Computed values

When the (11-20) surface of AlBN2 [P3m1] (7.1 Å film) is calculated with DFT (PBEsol), the electron affinity (EA) is 2.91 eV.